Calculated properties

At the r2SCAN+rVV10 level, CaOs2Si2 (I4/mmm) shows a ρ_calc of 9.41 g/cc, a formation energy with respect to competing phases of -173 meV/atom and a density of states at the Fermi level of 0.42 per eV per atom.